At the WC level, PbGe₃Te₄ (R3m) (external pressure of 2 GPa) shows a calculated smallest direct gap of 0.519 eV.
According to hybrid DFT (HSE06), YAgSTe (R3̄m) has a calculated smallest direct gap of 2.731 eV.
According to hybrid DFT (HSE06), InGaAs2 (P3m1) has a calculated smallest direct gap of 0.397 eV. Experimentally, Ga0.5In0.5As (alloy, F-43m) has a band gap of 0.75 eV.
According to HSE06@PBE, MgZnSe₂ (I4̄2d) has a calculated smallest direct gap of 2.955 eV.